Calculated properties

interstitial O near the interface of amorphous SiO2 on amorphous InGaZnO4, 6.2 Å into the amorphous InGaZnO4 from interface 2, bonded to 1 In + 1 O + 1 Zn at charge +2, bonded to 2 Ga + 1 In + 1 Zn at charge -2 / HSE06 (remark: one site in one model; its depth differs with its charge) / total spin moment in charge state -2: 0.00 μ_B / shortest bond distance from the O atom, to a neighbouring Ga, charge state -2: 1.91 Å / IAO atomic charge of O for the defect in charge state -2: -0.88 e
clean Ru(0001) surface, surface Ru atom (bonded to H and 9 Ru; level with the adsorbate-free surface's top heavy atom; one of 2 alike) beside reacted HCOOH (split into CHO2 (on Ru) and H (on Ru)), θ = 0.99 nm⁻² / r2SCAN on r2SCAN+rVV10 geometries (remark: other products may be lower) / ground-state Bader charge of Ru: 0.03 e / Bader charge of Ru with the core hole (hole charge included): -0.25 e
pristine am-InGaZnO$_{4}$ surface, surface In atom (bonded to 4 O, and to Cl of the adsorbate; 1.2 Å below the adsorbate-free surface's top heavy atom) beside intact adsorbed MoO2Cl2, θ = 0.86 nm⁻² / HSE06 ΔSCF on r2SCAN+rVV10 geometries (remark: its lab check passed, but had no case like this; one small patch, and a learned potential made the glass; partly dissociated, with a bond stretched by over 18%; its calibration, in a metal, may not carry over; at best metastable, as a reacted form is lower) / In 3d5/2 core-electron binding energy (CEBE) from the adsorbate-free substrate's vacuum level on a scale anchored to one measured line: 450.93 eV
TaF$_{5}$⁻ formation by DEA to TaF$_{5}$·THF with loss of THF in the gas phase, thf: tetrahydrofuran / r2SCAN-D4//ωB97X-D3(BJ) (remark: not checked against measurements) / E$_{th}$ (thermochemical, 0 K): 0.22 eV
Si(100)(2×1)-H, one H atop each dimer atom, etch step (*Si)2(*SiH)GeH + H(g) → (*Si)(*SiH)GeH2 + *Si• (H• breaking the Ge-Si back bond, from the Ge side; Ge in place of the reacting Si atom), simulation cell with a 1.18 nm² cross-section parallel to the surface / HSE06-D3(BJ)//r2SCAN+rVV10 with a ωB97M-V cluster correction (remark: not checked against measurements) / ΔE$_{rxn}$ (separated reactants → product): -0.79 eV
substitutional Y on the Pd site in a freestanding pentagonal PdSe$_{2}$ monolayer / HSE06 (remark: a hybrid suits the metal reservoir poorly; a lower bound, as the guest's own compounds aren't counted; not checked against measurements) / defect formation energy in the neutral charge state, Se-rich limit, hcp Y reference: -2.88 eV / defect formation energy in the neutral charge state, Pd-rich limit, hcp Y reference: -1.57 eV
anatase TiO2 with 3 Sn for Ti in 8 formula units, one quasi-random cell, stress-free / r2SCAN+rVV10 (remark: this method missed its lab check; these methods wrongly put other TiO2 phases below rutile) / ΔE vs. rutile: 93.5 meV per formula unit
(2×1)-reconstructed Ge(100) with each dimer atom capped by a single H compared with amorphous SiO$_{2}$ bearing 4.1 OH/nm², initial uptake of PH3 with no inhibitor, gas-phase precursor at a pressure of 10 Pa / transition-state theory on optB88-vdW//r2SCAN+rVV10 (no better than guessing on published processes) (remark: r2SCAN+rVV10 missed its lab check on sticking probabilities; first steps on ideal surfaces, not a film's selectivity; one patch of a glass that a learned potential made; the limits are for a further step that takes 1 s or no time; the slab has a lower form; this approach missed its lab check on selectivity) / lower-bound log10 uptake selectivity (rate on H-terminated Ge over rate on SiO$_{2}$) at 400 °C: 2.3 / lower-bound log10 uptake selectivity (rate on H-terminated Ge over rate on SiO$_{2}$) at 500 °C: 1.6 / lower-bound log10 uptake selectivity (rate on H-terminated Ge over rate on SiO$_{2}$) at 600 °C: 1.4 / upper bound on log₁₀[r$_{uptake}$(H-terminated Ge)/r$_{uptake}$(SiO$_{2}$)] at T = 400 °C: 10.6 / upper bound on log₁₀[r$_{uptake}$(H-terminated Ge)/r$_{uptake}$(SiO$_{2}$)] at T = 500 °C: 9.4 / upper bound on log₁₀[r$_{uptake}$(H-terminated Ge)/r$_{uptake}$(SiO$_{2}$)] at T = 600 °C: 8.4
adsorbed (CH$_{3}$)$_{3}$CN on the (111) surface of molybdenum, 1.55 nm² of surface per periodic cell / rev-vdW-DF2 (remark: not checked against measurements; the surface itself rearranges; a forced packing, past saturation) / adlayer formation energy per adsorbate at 5.2 nm⁻², from CH$_{4}$(g), NH$_{3}$(g) and H$_{2}$(g): 2.87 eV
OH-terminated 4H-SiC(0001) (one OH per surface Si atom), surface O atom (bonded to H and Si, and to Zr of the adsorbate; donating an H bond to O; level with the adsorbate-free surface's top heavy atom; one of 2 alike) beside reacted Zr(NMe2)4 (turned into C8H26N4Zr (with H2 from the slab, on O)), θ = 1.02 nm⁻² / HSE06 ΔSCF on r2SCAN+rVV10 geometries (remark: its lab check passed, but had no case like this; an idealized termination; other products may be lower) / O 1s core-electron binding energy (CEBE) from the adsorbate-free substrate's vacuum level on a scale anchored to one measured line: 537.04 eV
(0001) surface of rhenium carrying 3.8 F per nm² on the terrace, etch step *ReF3 + *F → ReF4(g) (the Re is an adatom, and takes F from the terrace), simulation cell with a 1.05 nm² cross-section parallel to the surface / r2SCAN+rVV10 (remark: not checked against measurements; the path was followed in a higher electronic state) / energy of reaction to the adsorbed products, desorption energy not included: 0.27 eV
gas-phase dissociative ionization e⁻ + SiHEt3 → SiEt3⁺ + H + 2 e⁻ / ωB97M-V//ωB97X-D3(BJ) (remark: not checked against measurements) / E$_{th}$ (thermochemical, 0 K): 9.89 eV
ligand redistribution Al(C$_{2}$H$_{5}$)$_{3}$(g) + Si$_{2}$H$_{6}$(g) → AlH(C$_{2}$H$_{5}$)$_{2}$(g) + CH$_{3}$CH$_{2}$SiH$_{2}$SiH$_{3}$(g) / PW6B95-D3(BJ)//ωB97X-D3(BJ) (remark: not checked against measurements) / enthalpy of the singlet transition state relative to the separated reactants at 298 K: 65.7 kJ mol⁻¹
W(001)/orthorhombic Hf$_{0.5}$Zr$_{0.5}$O$_{2}$/W(001) stack with 6.0 extra O atoms per nm², W atom (bonded to 2 O at 2.04 to 2.07 Å and 6 W at 2.64 to 3.12 Å; in the electrode's outer plane that the polarization points towards) in a stack / r2SCAN ΔSCF (remark: atoms' shifts narrowly missed their lab check; one small model of the interface; the stack has a lower, rebuilt form) / BE(W 4f7/2) from the Fermi level after calibration against a single measured line: 31.33 eV / W 4f CLS vs. mean BE inside the electrode: 0.35 eV
α-cristobalite SiO$_{2}$(101) surface with 4.9 single silanol groups/nm², reaction O-SiH(NMe2)2* + OH → O-Si(NMe2)2* + H2O (hydrogen abstraction by a radical; following O-H* + SiH(NMe2)3 → O-SiH(NMe2)2* + HNMe2; the grafted Si is bonded to one O of the surface), calculated in a cell of 1.63 square nanometers / HSE06-D3(BJ)//r2SCAN+rVV10 with a ωB97M-V cluster correction (remark: not checked against measurements; no saddle was found) / effective barrier with desorption included (largest climb from any state to a later one along the reaction path): 0.18 eV
step NbCl$_{2}$* + H* → NbCl* + HCl* on NbSi$_{2}$(10$\bar{1}$2) with Si termination / harmonic transition-state theory on optB88-vdW//rev-vdW-DF2 (remark: the same calculation in rev-vdW-DF2 missed its lab check on barriers; the surface itself rearranges) / common logarithm of the rate constant of the forward reaction in s⁻¹ per site, at 200 °C and unit coverages: -3.0 / common logarithm of the rate constant of the forward reaction in s⁻¹ per site, at 300 °C and unit coverages: 0.1 / common logarithm of the rate constant of the forward reaction in s⁻¹ per site, at 400 °C and unit coverages: 2.2